{"compound": "Y2O2(O2)", "space_group": "C2/m", "method": "r²SCANh", "calculated band gap [eV]": 5.40}
{"compound": "CrIr2Ag", "space_group": "P4/mmm", "method": "PET-OMat, harmonic, on a structure that the potential relaxed and DFT didn't", "lowest optical phonon at Γ (negative if imaginary) by a learned potential [cm⁻¹]": 12, "highest phonon at Γ without the LO shift by a learned potential [cm⁻¹]": 297, "lowest phonon among the waves that double the cell (negative if imaginary) by a learned potential [cm⁻¹]": 4, "most imaginary phonon (negative, or 0 if there is none) by a learned potential [cm⁻¹]": 0, "top of the phonon spectrum by a learned potential [cm⁻¹]": 297, "mean phonon frequency by a learned potential [cm⁻¹]": 143}
{"compound": "Fe3CrO8", "space_group": "Cmmm", "method": "r²SCAN", "remark": "the magnetic order is undecided", "largest atomic moment [μB]": 3.02, "magnetisation [T]": 0.20, "size of the spin polarisation at Fermi level [%]": 100, "lead of parallel spins over the best other order [meV per magnetic atom]": -98}
{"compound": "Mn4Fe10O21", "space_group": "C2/c", "method": "r²SCAN+U", "volume [Å³ per atom]": 10.2}